Calculated properties

We ran PBEsol on HfVO4 (space group Pc, monoclinic) (-2% (001) biaxial strain) and found that its longest distance from V to its first shell of neighbours is 2.217 Å and its strain normal to the (001) plane is 1.758 %.

When VCr3B3C (space group Amm2) (+1.6% biaxial strain in the (001) plane) is calculated with PBEsol, the longest distance from V to its first shell of neighbours is 2.253 Å and the strain normal to the (001) plane is -0.922 %.

When TiVO4 (space group Pnc2) (-2.4% biaxial strain in the (100) plane) is calculated with PBEsol, the longest distance from V to its first shell of neighbours is 1.954 Å and the strain normal to the (100) plane is 2.110 %.

We ran PBE on VRuO4 (space group Cmmm, orthorhombic) and found that its longest distance from V to its first shell of neighbours is 1.909 Å.

We ran r2SCAN on VCuO4 (space group Imma, orthorhombic) and found that its longest distance from V to its first shell of neighbours is 1.674 Å.

We ran r2SCAN on V2GeO4F2 (space group Pnma, orthorhombic) and found that its longest distance from V to its first shell of neighbours is 2.016 Å.

We ran PBE+D3(BJ) on W2MoVS8 (space group Pmm2, orthorhombic) (-3% (010) biaxial strain) and found that its longest distance from V to its first shell of neighbours is 2.346 Å and its strain normal to the (010) plane is 1.067 %.

When TaVN2 (space group Imm2, orthorhombic) (-1.5% axial strain in the [010] direction) is calculated with PBE, the longest distance from V to its first shell of neighbours is 2.208 Å and the mean transverse strain is 0.262 %.

We ran PBE on VTaSe4 (space group Cmmm) (-1.5% uniaxial strain along [001]) and found that its longest distance from V to its first shell of neighbours is 2.601 Å and its mean transverse strain is 0.429 %.

When V3Se4 (space group C2/m) (-1% biaxial strain in the (001) plane) is calculated with PBEsol, the longest distance from V to its first shell of neighbours is 2.794 Å and the strain normal to the (001) plane is 0.512 %.

We ran PBE on WTiV2O8 (space group P2/m) (at 4 GPa) and found that its longest distance from V to its first shell of neighbours is 2.016 Å and its change in volume is -1.840 %.

When PtV2P2Br2 (space group C2/m, monoclinic) (-1% axial strain in the [100] direction) is calculated with PBE, the longest distance from V to its first shell of neighbours is 2.373 Å and the mean transverse strain is 0.386 %.

When WTiV2Si4 (space group Pmm2) (-2.25% biaxial strain in the (100) plane) is calculated with PBEsol, the longest distance from V to its first shell of neighbours is 3.114 Å and the strain normal to the (100) plane is 3.019 %.

We ran PBEsol on Ti5VO10 (space group Amm2, orthorhombic) and found that its longest distance from V to its first shell of neighbours is 2.137 Å.

We ran r2SCAN on VWSi4 (space group Cmmm, orthorhombic) and found that its longest distance from V to its first shell of neighbours is 2.596 Å.

When Ta3VO10 (space group Pm) (-1% uniaxial strain along [100]) is calculated with r2SCAN, the longest distance from V to its first shell of neighbours is 1.745 Å and the mean transverse strain is 0.213 %.

When MoVSn2Se8 (space group Pm, monoclinic) (+0.8% (001) biaxial strain) is calculated with rev-vdW-DF2, the longest distance from V to its first shell of neighbours is 2.610 Å and the strain normal to the (001) plane is -0.983 %.

We ran PBEsol on NaMgVO4 (space group Cmcm) (+2% uniaxial strain along [001]) and found that its longest distance from V to its first shell of neighbours is 1.749 Å and its mean transverse strain is -0.445 %.

We ran PBE+D3(BJ) on TaVSe5 (space group Pm, monoclinic) (-1% (001) biaxial strain) and found that its longest distance from V to its first shell of neighbours is 2.343 Å and its strain normal to the (001) plane is 0.274 %.

When VNbO4 (space group Pmma, orthorhombic) (-1.5% axial strain in the [010] direction) is calculated with PBE, the longest distance from V to its first shell of neighbours is 2.035 Å and the mean transverse strain is 0.558 %.

When Ti2TaVS8 (space group Cmm2, orthorhombic) (+1.5% (100) biaxial strain) is calculated with PBEsol, the longest distance from V to its first shell of neighbours is 2.478 Å and the strain normal to the (100) plane is -0.459 %.

When Magnéli phase V5O9 (+1.6% (001) biaxial strain) is calculated with PBEsol, the longest distance from V to its first shell of neighbours is 2.109 Å and the strain normal to the (001) plane is -1.269 %.

When ScVSi2 (space group Pmc21) is calculated with PBEsol, the longest distance from V to its first shell of neighbours is 2.722 Å.

We ran r2SCAN on TaVMoO8 (space group Cm, monoclinic) (-2% axial strain in the [001] direction) and found that its longest distance from V to its first shell of neighbours is 1.696 Å and its mean transverse strain is 0.475 %.